VMoN2 (space group P-3m1), (10-10) surface, 9.6 Å film / r²SCAN / density of electronic states g(E) within roughly 0.2 eV on either side of the Fermi level 0.473 states/eV per atom
orthorhombic NiGe (space group Pnma), (001) surface, 11.5 Å film / GGA-PBE / density of electronic states g(E) within roughly 0.2 eV on either side of the Fermi level 0.457 states/eV per atom
Ti2Sn2MoSe10 (space group C2), sheet, 1 layer / LDA / density of electronic states g(E) within roughly 0.2 eV on either side of the Fermi level 0.504 states/eV per atom
CoNiAlAs (space group Pmc2₁, orthorhombic) / AM05 / density of electronic states g(E) within roughly 0.2 eV on either side of the Fermi level 0.319 states/eV per atom
Ni3Al4 (space group C2/m), (001) surface, 9.0 Å film / vdW-DF-cx / density of electronic states g(E) within roughly 0.2 eV on either side of the Fermi level 0.547 states/eV per atom
MnGaGe (space group P4/nmm, tetragonal), (0 0 1) surface plane, 5.9 Å film / GGA-PBE (remark: doubtful) / density of electronic states g(E) within roughly 0.2 eV on either side of the Fermi level 0.412 states/eV per atom / spin polarization near EF 20.34 %
AuCoAs2 (space group P-3m1), (11-20) surface, 3.8 Å film / GGA-PBE / density of electronic states g(E) within roughly 0.2 eV on either side of the Fermi level 0.531 states/eV per atom
NaTl (space group Pm-3m) / GGA-PBE / density of electronic states g(E) within roughly 0.2 eV on either side of the Fermi level 0.536 states/eV per atom / mean Fermi velocity ⟨vF⟩ 9.779 10⁵ m/s
NbPS (space group Immm, orthorhombic) / GGA-PBE / density of electronic states g(E) within roughly 0.2 eV on either side of the Fermi level 0.605 states/eV per atom
Cu₂ZrP₂ (space group P3̄m1, trigonal), (0001) surface plane, 12.2 Å film / GGA-PBEsol / density of electronic states g(E) within roughly 0.2 eV on either side of the Fermi level 0.187 states/eV per atom
Zr₃CN₂ (space group P3̄m1, trigonal), (101̄0) surface plane, 8.5 Å film / GGA-PBE / density of electronic states g(E) within roughly 0.2 eV on either side of the Fermi level 0.324 states/eV per atom
MoPt (space group Pmma), (001) surface, 19.7 Å film / GGA-PBEsol / density of electronic states g(E) within roughly 0.2 eV on either side of the Fermi level 0.817 states/eV per atom
WMoGeSi3 (space group P4mm), (110) surface, 9.2 Å film / GGA-PBE / density of electronic states g(E) within roughly 0.2 eV on either side of the Fermi level 0.518 states/eV per atom
Nb₂W (space group Fmmm, orthorhombic), (0 0 1) surface plane, 20.6 Å film / optB86b-vdW / density of electronic states g(E) within roughly 0.2 eV on either side of the Fermi level 0.887 states/eV per atom
WMoSi₄ (space group Cmmm, orthorhombic), (0 1 0) surface plane, 11.7 Å film / LDA / density of electronic states g(E) within roughly 0.2 eV on either side of the Fermi level 0.428 states/eV per atom
NbSnSe₂Te₂ (space group P2/m, monoclinic), isolated sheet, 1 layer / PBE+D3(BJ) / density of electronic states g(E) within roughly 0.2 eV on either side of the Fermi level 0.364 states/eV per atom
ZrN, thin film exposing the (101̄0) face, about 8 Å thick, with V for the outermost Zr / GGA-PBEsol / density of electronic states g(E) within roughly 0.2 eV on either side of the Fermi level 0.612 states/eV per atom / spin polarization near EF 39.97 % / largest on-site spin moment 1.009 μ_B
ScAu₂In (space group Fm3̄m, cubic), (1 1 0) surface plane, 4.7 Å film / GGA-PBEsol / density of electronic states g(E) within roughly 0.2 eV on either side of the Fermi level 0.670 states/eV per atom
L10 AuCu (space group P4/mmm, tetragonal) / WC / density of electronic states g(E) within roughly 0.2 eV on either side of the Fermi level 0.296 states/eV per atom / mean Fermi velocity ⟨vF⟩ 9.393 10⁵ m/s
In, thin film exposing the (001) face, about 12 Å thick / WC (remark: doubtful) / density of electronic states g(E) within roughly 0.2 eV on either side of the Fermi level 0.482 states/eV per atom
RhNiAs (space group P4/nmm) / GGA-PBEsol / density of electronic states g(E) within roughly 0.2 eV on either side of the Fermi level 0.161 states/eV per atom
CrMnTe₂ (space group P3̄m1, trigonal) / GGA-PBEsol / density of electronic states g(E) within roughly 0.2 eV on either side of the Fermi level 0.638 states/eV per atom / mean Fermi velocity ⟨vF⟩ 3.070 10⁵ m/s / spin polarization near EF -2.65 % / largest on-site spin moment 3.585 μ_B
SnP (space group I4mm, tetragonal), (1 1 0) surface plane, 10.8 Å film / PBEsol+D3 (remark: doubtful) / density of electronic states g(E) within roughly 0.2 eV on either side of the Fermi level 0.481 states/eV per atom
CoNi₄Si₁₀ (space group C2/m, monoclinic), (0 0 1) surface plane, 8.1 Å film / GGA-PBE / density of electronic states g(E) within roughly 0.2 eV on either side of the Fermi level 0.392 states/eV per atom
B20-type MnGe / GGA-PBE (remark: doubtful) / density of electronic states g(E) within roughly 0.2 eV on either side of the Fermi level 0.459 states/eV per atom / spin polarization near EF -26.56 %
cubic TaC, (1 1 0) surface plane, 9.4 Å film / vdW-DF-C09 / density of electronic states g(E) within roughly 0.2 eV on either side of the Fermi level 0.354 states/eV per atom
WMo₂C₃ (space group P6̄m2, hexagonal) / GGA-PBE / density of electronic states g(E) within roughly 0.2 eV on either side of the Fermi level 0.183 states/eV per atom
α-Bi2Pd (space group C2/m), (010) surface, 8.5 Å film / GGA-PBEsol / density of electronic states g(E) within roughly 0.2 eV on either side of the Fermi level 0.509 states/eV per atom
HfTaSi₄ (space group Pmma, orthorhombic), (1 0 0) surface plane, 3.6 Å film / LDA (remark: doubtful) / density of electronic states g(E) within roughly 0.2 eV on either side of the Fermi level 0.632 states/eV per atom
Pt2Mo-type VNi2 (space group Immm), (001) surface, 3.7 Å film / r²SCAN / density of electronic states g(E) within roughly 0.2 eV on either side of the Fermi level 1.906 states/eV per atom
TaVN₂ (space group Imm2, orthorhombic), (1 0 0) surface plane, 8.5 Å film / r²SCAN / density of electronic states g(E) within roughly 0.2 eV on either side of the Fermi level 0.617 states/eV per atom
CoCu₂ (space group Fm3̄m, cubic), (1 1 1) surface plane, 6.4 Å film / GGA-PBEsol (remark: doubtful: the cells may differ in a second way, such as a distortion that only some of them made, so their differences needn't come from the stated change) / density of electronic states g(E) within roughly 0.2 eV on either side of the Fermi level 1.870 states/eV per atom / spin polarization near EF -81.67 % / largest on-site spin moment 1.773 μ_B